Within HSE06 ΔSCF on r2SCAN geometries, an O atom (neighbours Ga at 1.81 Å (which has 2 O), Zn at 1.95 Å (4 O), Zn at 1.96 Å (4 O); 2.84 Å from the defect) at an O vacancy holding one H (charge -1; as H on metal; the missing O was bonded to 2 Ga and 1 Zn; nearest metals Ga at 1.7 Å, Ga at 1.8 Å, Zn at 3.1 Å, Zn at 3.3 Å and In at 3.4 Å) in a-InGaZnO₄ at a low density of 5.24 g/cm³ (remark: not checked against measurements; a learned potential made the glass; metals trap two of the electrons, and in HSE06 such forms are almost never as stable as charge +1; without the cell's charged background, about 0.2 eV higher per unit of positive charge) is found to have an O 1s core-level binding energy shift relative to the O average in the defect-free film of -0.40 eV.